With DFT (PBEsol), we obtain for a (11-20)-oriented surface of Zn$_3$S$_2$Se [P3m1] (7.7 Å thick layer) an average distance from each atom to its closest neighbor of 2.290 Å, a film thickness t from the outermost nuclear positions of 6.439 Å and a minimum distance between any two atoms of 2.250 Å.
Calculations on a (110)-oriented surface of HfTi$_2$CN$_2$ [I4/mmm] (6.6 Å thick layer) with DFT (PBEsol) yield an average distance from each atom to its closest neighbor of 2.082 Å, a film thickness t from the outermost nuclear positions of 4.577 Å and a minimum distance between any two atoms of 1.990 Å.
Calculations on the (001) surface of Ni2Ge [Pnma] (14.6 Å film) with DFT (PBE) yield an average distance from each atom to its closest neighbor of 2.392 Å, a film thickness t from the outermost nuclear positions of 13.30 Å and a minimum distance between any two atoms of 2.257 Å.
Calculations on a (001)-oriented surface of C54 TiGe$_2$ [Fddd] (10.9 Å thick layer) with r2SCAN meta-GGA yield an average distance from each atom to its closest neighbor of 2.619 Å, a film thickness t from the outermost nuclear positions of 9.021 Å and a minimum distance between any two atoms of 2.568 Å.
Calculations on a (0001)-oriented surface of AlMoSi [P3$_2$12] (11.0 Å thick layer) with DFT (PBEsol) yield an average distance from each atom to its closest neighbor of 2.552 Å, a film thickness t from the outermost nuclear positions of 8.897 Å and a minimum distance between any two atoms of 2.496 Å.
With DFT (PBEsol), we obtain for the (001) surface of rock-salt MnO [Fm-3m] (4.3 Å film) (remark: not the ground state) an average distance from each atom to its closest neighbor of 2.171 Å, a film thickness t from the outermost nuclear positions of 2.225 Å and a minimum distance between any two atoms of 2.171 Å.
With PBE+D3(BJ), we obtain for a two-dimensional (2D) nanosheet of YCl$_3$ [C2/m] (1-layer slab) an average distance from each atom to its closest neighbor of 2.644 Å, a distance between the outermost atomic planes of 2.975 Å and a unit-cell parameter a of 6.837 Å.
Calculations on a (101)-oriented surface of Ru$_2$LaP$_2$ [I4/mmm] (11.3 Å thick layer) with DFT (PBEsol) yield an average distance from each atom to its closest neighbor of 2.449 Å, a film thickness t from the outermost nuclear positions of 10.20 Å and a minimum distance between any two atoms of 2.230 Å.
With DFT (PBEsol), we obtain for a (100)-oriented surface of RuWO$_4$ [Cmmm] (10.1 Å thick layer) an average distance from each atom to its closest neighbor of 1.921 Å, a film thickness t from the outermost nuclear positions of 9.770 Å and a minimum distance between any two atoms of 1.801 Å.
With DFT (PBEsol), we obtain for a (10-10)-oriented surface of PdMnGe [P-62m] (16.3 Å thick layer) an average distance from each atom to its closest neighbor of 2.533 Å, a film thickness t from the outermost nuclear positions of 14.42 Å and a minimum distance between any two atoms of 2.426 Å.
Calculations on a (100)-oriented surface of rutile HfO$_2$ (7.3 Å thick layer) with DFT (PBE) yield an average distance from each atom to its closest neighbor of 2.010 Å, a film thickness t from the outermost nuclear positions of 6.819 Å and a minimum distance between any two atoms of 1.984 Å.
Calculations on a (100)-oriented surface of monoclinic WP$_2$ (7.4 Å thick layer) with DFT (PBEsol) yield an average distance from each atom to its closest neighbor of 2.413 Å, a film thickness t from the outermost nuclear positions of 5.706 Å and a minimum distance between any two atoms of 2.266 Å.